DFT results

Formula & Symmetry & Method & Remark & Ratio of bulk modulus to shear modulus & P-wave velocity VP [km s⁻¹] & Transverse elastic wave velocity vt [km s⁻¹] & Average sound velocity [km s⁻¹] & T_Debye [K] & Minimum phonon thermal conductivity [W/(m K)] & experimental value \\
\hline
Fe3Ni & Fm-3m, no. 225 & r2SCAN meta-GGA & metallic, and in good metals electrons carry most of the heat & 2.02 & 6.18 & 3.38 & 3.76 & 495 & 1.4 & - \\
La3Al3Si & Imm2, no. 44 & r2SCAN meta-GGA & metallic, and in good metals electrons carry most of the heat & 1.49 & 4.80 & 2.86 & 3.16 & 314 & 0.65 & - \\
Ca4Pt2Cu & R-3m & r2SCAN meta-GGA & metallic, and in good metals electrons carry most of the heat & 2.30 & 3.74 & 1.96 & 2.19 & 226 & 0.51 & - \\
LuAlB4 & Pbam & r2SCAN meta-GGA & metallic, and in good metals electrons carry most of the heat & 1.17 & 7.60 & 4.80 & 5.28 & 736 & 2.1 & - \\
YRuBN & P4/nmm, no. 129 & r2SCAN meta-GGA & metallic, and in good metals electrons carry most of the heat & 2.29 & 6.85 & 3.60 & 4.02 & 515 & 1.4 & - \\
Ba2Mg2As3 & C2/m, no. 12 & r²SCAN+rVV10 & - & 1.47 & 4.41 & 2.63 & 2.91 & 284 & 0.58 & - \\
La3Ni4P4 & Immm & r2SCAN meta-GGA & metallic, and in good metals electrons carry most of the heat & 1.70 & 5.62 & 3.22 & 3.58 & 412 & 1.0 & - \\
YRhF7 & P21/c, no. 14 & r2SCAN meta-GGA & - & 1.64 & 4.82 & 2.79 & 3.10 & 384 & 1.0 & - \\
DyRu2Ge2 & I4/mmm & r2SCAN meta-GGA & metallic, and in good metals electrons carry most of the heat & 2.26 & 4.96 & 2.62 & 2.93 & 335 & 0.84 & - \\
Ca2AgAu2Zn & Ibam, no. 72 & r2SCAN meta-GGA & metallic, and in good metals electrons carry most of the heat & 3.12 & 3.29 & 1.56 & 1.76 & 186 & 0.45 & - \\
RhPd9Cu2 & P4/mmm, no. 123 & r2SCAN meta-GGA & metallic, and in good metals electrons carry most of the heat & 3.02 & 4.79 & 2.30 & 2.58 & 316 & 0.88 & - \\
AuSbS2 & P-1 & r²SCAN+rVV10 & - & 2.56 & 2.56 & 1.30 & 1.45 & 147 & 0.33 & - \\
Sm3Si2O6Cl5 & C2/m, no. 12 & r2SCAN meta-GGA & - & 1.85 & 4.74 & 2.65 & 2.95 & 322 & 0.75 & - \\
chalcopyrite Ga2AsP & I-42d & r2SCAN meta-GGA & - & 1.52 & 5.62 & 3.33 & 3.69 & 395 & 0.89 & - \\
Sr2Ni4SnSi & P-3m1, no. 164 & r2SCAN meta-GGA & metallic, and in good metals electrons carry most of the heat & 2.27 & 4.56 & 2.40 & 2.68 & 294 & 0.71 & - \\
B-Ta2O5 & - & r2SCAN meta-GGA & - & 1.79 & 5.26 & 2.98 & 3.31 & 431 & 1.2 & Ta2O5 (phase not stated): longitudinal speed of sound 4.8 km/s (textured polycrystalline sputtered film), transverse speed of sound 2.6 km/s (textured sputtered film, surface acoustic waves) \\
Sr2Ru2As2N & C2/m, no. 12 & r2SCAN meta-GGA & metallic, and in good metals electrons carry most of the heat & 1.94 & 4.63 & 2.56 & 2.85 & 314 & 0.74 & - \\
Sc5NbZn4 & P4/mmm, no. 123 & r2SCAN meta-GGA & metallic, and in good metals electrons carry most of the heat & 1.76 & 5.48 & 3.12 & 3.46 & 387 & 0.92 & - \\
ZrAg2 & Cmcm, no. 63 & r2SCAN meta-GGA & metallic, and in good metals electrons carry most of the heat & 3.14 & 4.31 & 2.04 & 2.29 & 257 & 0.66 & - \\
Li3CuO3 & P42/mnm & r2SCAN meta-GGA & - & 2.29 & 6.43 & 3.38 & 3.78 & 530 & 1.6 & - \\
La2Pd9Au & P4/mmm, no. 123 & r2SCAN meta-GGA & metallic, and in good metals electrons carry most of the heat & 3.28 & 4.03 & 1.88 & 2.11 & 242 & 0.64 & - \\
FeRh4Zn2In & P4/mmm, no. 123 & r2SCAN meta-GGA & metallic, and in good metals electrons carry most of the heat & 2.29 & 5.40 & 2.84 & 3.18 & 391 & 1.1 & - \\
Y5In2Te2 & Cmce, no. 64 & r²SCAN+rVV10 & metallic, and in good metals electrons carry most of the heat & 1.97 & 4.20 & 2.31 & 2.58 & 252 & 0.53 & - \\
Sc2Ir3PtSi4 & P-4m2, no. 115 & r2SCAN meta-GGA & metallic, and in good metals electrons carry most of the heat & 3.12 & 5.24 & 2.49 & 2.80 & 331 & 0.90 & - \\
Y2RhPt3Ge4 & P-4m2 & r2SCAN meta-GGA & metallic, and in good metals electrons carry most of the heat & 3.61 & 4.40 & 1.98 & 2.23 & 253 & 0.67 & - \\
La3YN4 & P2/c, no. 13 & r2SCAN meta-GGA & - & 2.02 & 5.80 & 3.17 & 3.53 & 404 & 1.0 & - \\
Ba2Pt2In & Immm, no. 71 & r2SCAN meta-GGA & metallic, and in good metals electrons carry most of the heat & 2.77 & 3.04 & 1.50 & 1.68 & 166 & 0.37 & - \\
Sr2MoO5 & P1 & r2SCAN meta-GGA & - & 1.90 & 4.71 & 2.62 & 2.92 & 342 & 0.86 & - \\
CuRhVS4 & Imma, no. 74 & r2SCAN meta-GGA & metallic, and in good metals electrons carry most of the heat & 2.73 & 5.81 & 2.88 & 3.23 & 375 & 0.98 & - \\
K3BiO4 & P-1, no. 2 & r2SCAN meta-GGA & - & 2.12 & 3.82 & 2.06 & 2.30 & 256 & 0.62 & - \\
AgFe2Mo3O12 & P-1 & r²SCAN+U & - & 1.99 & 4.34 & 2.38 & 2.66 & 326 & 0.86 & - \\
MgMn5Ti(PO4)6 & P1, no. 1 & r²SCAN+U & - & 2.53 & 6.75 & 3.44 & 3.85 & 496 & 1.4 & - \\